We ran r²SCAN on BaMgPtZn2 (Imm2) and found that its maximum ρλ over the transport axes is 22.5 ×10⁻¹⁶ Ω m².
When Pd3Ag2Al (Cmmm) is calculated with r²SCAN, the maximum ρλ over the transport axes is 19.7 ×10⁻¹⁶ Ω m².